Compound  System  Method  Remark  Result
N_3≡Si configuration, Si substituting for the dangling-bond Ga, near the interface of SiO2 on the polar Al0.25Ga0.75N faces  site in Al0.25Ga0.75N, distance to interface 1 = 0.5 Å, Al0.25Ga0.75N(0001) metal face next to SiO2  r2SCAN  one site in one model; a nearby site is lower; a lower state of another sort isn't counted; the same calculation in HSE06 missed its lab check  +2/+1 trap level above the Al0.25Ga0.75N valence band edge 1.36 eV
Al vacancy near the interface of Si3N4 on polar Al0.25Ga0.75N surfaces  site 3.2 Å inside Al0.25Ga0.75N from interface 1, where the metal face (0001) of Al0.25Ga0.75N meets Si3N4, with 4 N nearest neighbours  HISS  one site in one model; the defect moves or rebonds away from this site; the same calculation in HSE06 missed its lab check  0/-1 trap level above the Al0.25Ga0.75N valence band edge 1.83 eV; -1/-2 trap level above the Al0.25Ga0.75N valence band edge 2.31 eV